Computed values

| compound | space group | case | functional | remark | result |
|---|---|---|---|---|---|
| W(110)/a-Al2O3/W(110) MIM structure with 6.2 added oxygen atoms per nm² | - | O vacancy (3.8 Å into the amorphous Al2O3 from the electrode's outer plane; nearest its centre are O at 1.5 Å, Al at 1.9 Å and Al at 2.2 Å) in a stack | PBEsol on r2SCAN geometries | atoms' shifts narrowly missed their lab check; one small model of the interface; the stack has a lower, rebuilt form; includes a wider rearrangement of the stack; a lower structure may be missing | defect-induced initial-state O 1s core-level shift for one atom 1.5 Å from the defect center 1.00 eV; defect-induced initial-state Al 2p core-level shift for one atom 1.9 Å from the defect center 0.37 eV; defect-induced initial-state Al 2p core-level shift for one atom 2.2 Å from the defect center 0.53 eV; defect-induced initial-state Al 2p core-level shift for one atom 2.3 Å from the defect center 0.77 eV; defect-induced initial-state O 1s core-level shift for one atom 2.5 Å from the defect center 0.10 eV; change in O 1s binding energy on introducing the defect (initial-state model, single atom, lower in value of 2 kinds of site 2.6 Å from the defect centre) 0.62 eV |
| rhombohedral zinc indium gallium oxide ZnInGaO4 | No. 160 | substitutional vanadium impurity at the In site, ordered model, q = +1, S = 1/2, without phonon-carrier scattering, n_def = 1×10²⁰ cm⁻³ | r2SCAN + T-matrix and Boltzmann transport | this method missed its lab check on dopants that give free carriers; the defect's scattering is probably a little low; leaves out scattering by the defect's spin or reorientation; the change in the bonds probably reaches beyond the atoms calculated; the real, disordered material conducts heat much less well | average inverse phonon lifetime due to defects at 0.5 THz 0.024 ns⁻¹; average inverse phonon lifetime due to defects at 1 THz 0.37 ns⁻¹; average inverse phonon lifetime due to defects at 1.5 THz 2.0 ns⁻¹; average inverse phonon lifetime due to defects at 2 THz 8.2 ns⁻¹; average inverse phonon lifetime due to defects at 3 THz 53 ns⁻¹; average inverse phonon lifetime due to defects at 4 THz 49 ns⁻¹ |
| monoclinic HfO2 | - | Nb–Si complex (Nb_Hf–Si_Hf), μ_tot(q = -1) = 2 μB, μ_tot(q = -2) = 1 μB, q = -2 in a metastable atomic configuration | HISS | such barriers missed their lab check, and real ones can be far lower | classical barrier for electron capture at charge state -1 (configuration-coordinate diagram) 0.11 eV |
| SiH2Cl adsorbed on Si-terminated CoSi2(111) precovered with 0.7 iPr-dad per nm² | - | 1.49 nm² cell, iPr-dad: 1,4-diisopropyl-1,4-diazabutadiene | rev-vdW-DF2 | this method missed its lab check on clean surfaces | formation energy relative to SiH4(g), HCl(g) and H2(g) -1.91 eV |
| α-Al2O3 | No. 167 | F–La complex (F_O–La_Al), charge 0, spin 1/2, about C1 symmetry, nucleus: Al with 5 O at 1.81 to 2.03 Å, with the most spin | HSE06 | this charge is never the stable one | ²⁷Al nuclear quadrupole coupling constant (NQCC) -11.2 MHz; EFG asymmetry parameter η 0.23; local spin population from Voronoi analysis 0.330 electrons; s-projected spin magnetization within the atom's PAW sphere 0.072 electrons; integrated p spin density inside the atomic PAW sphere 0.071 electrons; integrated d spin density inside the atomic PAW sphere 0.021 electrons |
| amorphous ternary oxide containing indium and gallium in a mole ratio of 1 to 1 | - | O atom (bonded to 1 In and 2 Ga; 2.40 Å from the defect) at an O vacancy (charge +2; the missing O was bonded to 1 In and 2 Ga; nearest metals Ga at 1.7 Å, Ga at 1.8 Å, In at 2.1 Å, Ga at 2.9 Å and Ga at 3.2 Å) | r2SCAN | not checked against measurements; a learned potential made the glass; includes a lasting rearrangement of the glass; without the cell's charged background, about 0.2 eV higher per unit of positive charge; with the core hole its sign may differ | initial-state ΔBE(O 1s) vs. the O mean in the defect-free film -0.24 eV; initial-state O 1s core-level shift (CLS) from the same atom's binding energy in the pristine structure 0.10 eV |
| a free-standing (101) film of 6 cation layers cut from anatase (I41/amd) TiO2 | - | 2×1 cell, bare, doped with 2 Ga for Ti and 1 O vacancy per 39 Å² cell, dopants in the outermost cation layer | r2SCAN+rVV10 | not checked against measurements | average bond-vector distortion on doping, cation layer 1 counted from the dopant side 0.38 angstrom; average bond-vector distortion on doping, cation layer 2 counted from the dopant side 0.07 angstrom; average bond-vector distortion on doping, cation layer 3 counted from the dopant side 0.03 angstrom; average bond-vector distortion on doping, cation layer 4 counted from the dopant side 0.01 angstrom; average bond-vector distortion on doping, cation layer 5 counted from the dopant side 0.01 angstrom; average bond-vector distortion on doping, cation layer 6 counted from the dopant side 0.01 angstrom |
| fluorinated rutile SnO2(110) (9.3 F/nm²) | - | reaction Sn(SCH3)* + 3 F* → Sn vacancy + SnF3(SCH3)(g) at a top Sn atom (originally bonded to 5 O and 1 F), surface unit cell of 1.29 nm² | RPBE//r2SCAN+rVV10 | not checked against measurements; a structure isn't fully relaxed; its electronic state is in doubt; sensitive to the slab's thickness | desorption energy of the volatile etch product 2.22 eV |
| a-InGaZnO (In:Ga:Zn = 10:1:1) | - | O atom (bonded to 3 In; to 4 In without the defect; 1.80 Å from the defect) at interstitial H (charge -1; as a hydroxyl; nearest metals In at 2.6 Å, In at 2.6 Å, In at 2.8 Å, In at 2.9 Å and Zn at 2.9 Å) | HSE06 on r2SCAN geometries | such values missed their lab check; a learned potential made the glass; metals trap two of the electrons, and in HSE06 such forms are almost never as stable as charge +1; includes a lasting rearrangement of the glass | oxygen-17 quadrupolar coupling C_Q 3.33 MHz |
| (Mg, Si)-codoped Al0.67Sc0.33N in the rocksalt structure (4.17% and 4.17% of cation sites, respectively) | - | zero stress, one Al28Sc16Si2Mg2N48 special quasirandom structure (SQS) | LDA | not checked against measurements | lattice parameter a 4.179 angstrom |
| HfH(NH2)F* dissociation to HfH(NH2)* + F* on the HfN(100) surface exposing both Hf and N | - | - | r2SCAN+rVV10//rev-vdW-DF2 | the same calculation in rev-vdW-DF2 missed its lab check | barrier height from the adsorbed reactant to the transition state 1.11 eV |
| near-interface Ge dangling bond (back bonds: 2 Ge, 1 O) in Al2O3 on Ge(001) | - | 0.3 Å into the Ge from interface 2, the lower (001) face of Ge against Al2O3, total charge 0, reaction: Ge-H + H′2 → Ge-H′ + HH′ | r2SCAN | one path at one site in one model; more than one step, with one saddle converged; not checked against measurements | transition-state energy relative to the isolated neutral passivated site and gas-phase H2 1.97 eV |
| gas-phase ion-pair formation e⁻ + AlMe2(CH2tBu) → AlMe2⁻ + CH2tBu⁺ (rearranged) + e⁻ | - | - | CCSD(T)//ωB97X-D3(BJ) | not checked against measurements | Eth (thermochemical, 0 K) 9.04 eV |
| trigonal tin sulfide SnS2 | No. 164 | 1T polytype, shearing of (0001) planes in the [1-100] direction, other stresses allowed to relax | r2SCAN+rVV10 | the indices depend on the axes' setting, which may be turned 180° about c from the usual one | gap between the layers (at 8% shear strain) 3.090 Å; gap between the layers (at 8.6% shear strain) 3.099 Å; gap between the layers (at 9.2% shear strain) 3.108 Å; gap between the layers (at 10.5% shear strain) 3.117 Å; gap between the layers (at 14% shear strain) 3.151 Å |
| bare GaN(10-10) surface | - | adsorbed atomic O, coverage 1.01 × 10¹⁴ cm⁻² | r2SCAN on r2SCAN+rVV10 geometries | - | change in the vacuum energy level from the adsorbate-free to the adsorbate-covered surface 0.36 eV |
| atomic hydrogen adsorbed on the Rh(211) surface at a cyclopentadienyl precoverage of 1.7 nm⁻² | - | 1.78 nm² surface supercell | rev-vdW-DF2 | this method missed its lab check on clean surfaces; the search may have missed a lower arrangement of the layer | E_form (ref. H2(g)) -0.60 eV |